- KNbO3 in P4mm: r2SCAN average QTAIM atomic volume of K 15.8 Å³, average QTAIM atomic volume of Nb 9.1 Å³, average QTAIM atomic volume of O 13.3 Å³